SbTe$_2$ (#164) / GGA-PBEsol / E$_f$ 0.0 eV/atom
Br$_2$Pb (#58) / optB86b-vdW / E$_f$ -0.9 eV/atom [observed: Br2Pb (Pnma): formation enthalpy = -277.4 kJ/mol, or -0.9584 eV/atom (298 K)]
LiMg3SiAs (Pmm2) / HSE / E$_f$ -0.5 eV/atom
Ag$_2$SnTe$_4$Tl$_2$ (#21) / r2SCAN+rVV10 / E$_f$ -0.1 eV/atom
Ge$_2$Nd$_2$O$_7$ (#14) / r²SCAN / E$_f$ -2.8 eV/atom
Fe$_2$Mn$_2$N (#123) / GGA-PBE / E$_f$ -0.1 eV/atom
Be$_2$NiRu (#225) / r²SCAN / E$_f$ -0.3 eV/atom
SrRhGe3 (I4mm) / r²SCAN / E$_f$ -0.6 eV/atom
GaMn$_2$Zn (#139) / r²SCAN / E$_f$ -0.2 eV/atom
NaO$_2$Sc (#70) / r²SCAN / E$_f$ -3.1 eV/atom
InZr$_3$ (#139) / r²SCAN / E$_f$ -0.3 eV/atom
Ba$_3$SiSn$_3$Sr (#25) / GGA-PBEsol / E$_f$ -0.6 eV/atom
Al$_2$Cu$_2$P$_7$Si$_3$ (#1) / r²SCAN / E$_f$ -0.4 eV/atom
3R β-CuSCN (R3m) / r2SCAN+D4 / E$_f$ 0.1 eV/atom
Be$_2$CaN$_2$ (#164) / r²SCAN / E$_f$ -1.2 eV/atom
nevskite (BiSe) (#164) / r²SCAN / E$_f$ -0.4 eV/atom [observed: formation enthalpy = -48.1 kJ/mol (298.15 K, direct synthesis calorimetry)]